First-principles data

Task: estimate the HSEsol result for AgTi4 in R-3m.
Answer: electronic density of states near the Fermi level (within about 0.2 eV) 0.768 states/eV per atom

Q: What does r2SCAN+rVV10 give for Fe2AsI in R3m (at p = 6 GPa)?
A: The electronic density of states near the Fermi level (within about 0.2 eV) is 0.552 states/eV per atom, the ⟨v_F⟩ is 3.131 10⁵ m/s, the spin polarisation of the electronic states near the Fermi level is 3.58 % and the highest spin magnetic moment among all atomic sites is 2.518 Bohr magnetons.

Task: estimate the MS-PBEl result for HfMoS3Te in P3m1 (using the HfZrS3Te cell parameters) (remark: doubtful: the average over energy may be far from the value at the Fermi level itself, and can even change the other way).
Answer: electronic density of states near the Fermi level (within about 0.2 eV) 0.573 states/eV per atom

Task: estimate the WC result for SrMgHg2In2 in P-3m1 (using the SrMgAg2In2 cell parameters).
Answer: electronic density of states near the Fermi level (within about 0.2 eV) 0.359 states/eV per atom

Q: What does SOGGA give for Mg2TiNbIr2Zn2 in P-4m2?
A: The electronic density of states near the Fermi level (within about 0.2 eV) is 0.626 states/eV per atom.

Task: estimate the DFT-PBEsol result for Cu6GaSb in Pmm2 (sheared by +2.25% between the [001] and [100] axes).
Answer: electronic density of states near the Fermi level (within about 0.2 eV) 0.270 states/eV per atom, energy difference ΔE with respect to the unstrained lattice 0.985 meV atom⁻¹ and shearing stress (τ) 1.161 GPa

Task: estimate the DFT (r2SCAN) result for MnFe2Ni in P4/mmm (-1.6% (001) biaxial strain).
Answer: electronic density of states near the Fermi level (within about 0.2 eV) 0.596 states/eV per atom, ⟨v_F⟩ 3.692 10⁵ m/s, spin polarisation of the electronic states near the Fermi level -48.47 % and highest spin magnetic moment among all atomic sites 3.493 Bohr magnetons

Q: What does TPSS give for Co3Cu in P6_3/mmc?
A: The electronic density of states near the Fermi level (within about 0.2 eV) is 0.852 states/eV per atom, the spin polarisation of the electronic states near the Fermi level is -63.94 % and the highest spin magnetic moment among all atomic sites is 1.695 Bohr magnetons.

Experiment gives FePt3 (Pm-3m) an ordered moment of 3.3 μB (Cu3Au type, for Fe, atomically ordered, neutron diffraction). Experiment gives FePt3 (chemically disordered, Fm-3m) a magnetic anisotropy constant of 0.006 MJ/m³ (film, uniaxial Ku, disordered by ion irradiation).
Task: estimate the DFT (LDA) result for isoferroplatinum (FePt3) (remark: not the ground state).
Answer: electronic density of states near the Fermi level (within about 0.2 eV) 1.289 states/eV per atom, ⟨v_F⟩ 3.011 10⁵ m/s, spin polarisation of the electronic states near the Fermi level -41.55 %, highest spin magnetic moment among all atomic sites 2.984 Bohr magnetons, E_MCA (positive: easy axis, negative: easy plane) 0.000 meV atom⁻¹ and MAE density (easy axis if positive) 0.000 MJ/m³

Q: What does vdW-DF3-opt1 give for MoPd3 in P63/mmc?
A: The electronic density of states near the Fermi level (within about 0.2 eV) is 0.917 states/eV per atom.

Q: What does hybrid DFT (HSE06) give for In2AlP2As in I4/mmm?
A: The electronic density of states near the Fermi level (within about 0.2 eV) is 0.343 states/eV per atom.

Q: What does AM05 give for A15 Cr3Ge (+1% [111] uniaxial strain, lateral dimensions fixed)?
A: The electronic density of states near the Fermi level (within about 0.2 eV) is 0.756 states/eV per atom, the energy difference ΔE with respect to the unstrained lattice is 1.529 meV atom⁻¹ and the stress along the uniaxial loading direction (positive for tension) is 4.273 GPa.

Q: What does M06-SX give for MgHf2Ni4Al in P-3m1?
A: The electronic density of states near the Fermi level (within about 0.2 eV) is 0.366 states/eV per atom.

Q: What does DFT-PBEsol give for Co4PtMn3 in R3m (remark: doubtful)?
A: The electronic density of states near the Fermi level (within about 0.2 eV) is 1.341 states/eV per atom, the spin polarisation of the electronic states near the Fermi level is -24.85 % and the highest spin magnetic moment among all atomic sites is 1.638 Bohr magnetons.

Task: estimate the DFT (r2SCAN) result for LaSiBi2 in P4/mmm (remark: doubtful).
Answer: electronic density of states near the Fermi level (within about 0.2 eV) 0.627 states/eV per atom and ⟨v_F⟩ 6.925 10⁵ m/s

Q: What does DFT-PBEsol give for CoNi3SiGe in P3m1?
A: The electronic density of states near the Fermi level (within about 0.2 eV) is 0.577 states/eV per atom.